First-principles data

Task: estimate the r2SCAN, with independent particles result for GaCdDy (No. 189).
Answer: film's extinction coefficient k at 365 nm 3.01 and film's refractive index n at 365 nm 2.25

Task: estimate the r2SCAN, with independent particles result for ZnPtGe (No. 62).
Answer: film's extinction coefficient k at 365 nm 2.65 and film's refractive index n at 365 nm 2.81

Task: estimate the r2SCAN with the gap of HSE06, with independent particles result for Ni5Cs6F16 (No. 64).
Answer: film's extinction coefficient k at 365 nm 0.00 and film's refractive index n at 365 nm 1.52

Task: estimate the r2SCAN, with independent particles result for Hf4GaC3 (P63/mmc).
Answer: film's extinction coefficient k at 365 nm 2.07 and film's refractive index n at 365 nm 2.59